First-principles data

Q: What does PBEsol give for SrCaTa2O6 [I-42m] (+3% biaxial strain in the (110) plane)?
A: The lattice constant a is 5.645 Å, the lattice constant c is 8.289 Å, the density is 7.369 g/cm³, the mean distance to the nearest neighbour is 2.146 Å, the shortest distance from Ta to its first shell of neighbours is 1.990 Å and the longest distance from Ta to its first shell of neighbours is 2.074 Å.

Q: What does PET-OMat-S (machine-learned potential) give for HgCdBeSe₃ [P3m1]?
A: The elastic constant C44 is 15.19 GPa, the Poisson's ratio (Hill average) is 0.350, the longitudinal speed of sound in a polycrystal is 3.425 km/s, the transverse speed of sound in a polycrystal is 1.645 km/s and the elastic Debye temperature is 186.5 K.

Task: estimate the r2SCAN result for Co₃Al [P-6m2] (with the lattice vectors of FeCo₃).
Answer: net magnetic moment 1.23 μB per atom

Q: What does PBE+D3(BJ) give for PtTaS₄ [P2/m]?
A: The formation energy is -0.66 eV per atom.